DFT results

MGGAC predicts that Mo$_3$WN$_4$ (space group P$\bar{6}$m2) has a calculated VBM–CBM gap of 0.00 eV.